DFT results

compound	functional	remark	threshold-voltage change (ΔVTH) [V]	increase in total thickness (Δd) [Å]	E_form per cation w.r.t. crystalline oxide [eV]
amorphous SiO2/HfO2 with a mixed-oxide dipole layer (75% W, 25% Al)	DFT-r2SCAN	a learned potential made the glass	-0.057	3.80	0.223
amorphous SiO2/HfO2 with a mixed-oxide dipole layer (75% Ba, 25% Gd)	DFT-r2SCAN	a learned potential made the glass	-1.00	3.06	-1.15
amorphous SiO2/HfO2 with a mixed-oxide dipole layer (75% Ba, 25% Al)	DFT-r2SCAN	a learned potential made the glass	-1.10	2.83	-1.11
amorphous SiO2/HfO2 with a mixed-oxide dipole layer (75% Ba, 25% Ge)	DFT-r2SCAN	a learned potential made the glass	-1.15	3.01	-1.24